Simulation summary

crystal & symmetry & method & DOS within ~0.2 eV of E$_F$ [states/eV per atom] \\
\hline
Hf4BN3 & Pm-3m & r2SCAN & 0.262 \\